Computed values

Crystal, Space group, Functional, Electron MFP at 300 K from r²SCAN [nm]
TiSiAs, P4/nmm, "phonons alone in r2SCAN, at 300 K", 7.5
CaCu2Ge2Mg, "P4/nmm, #129", "phonons alone in r2SCAN, at 300 K", 7.0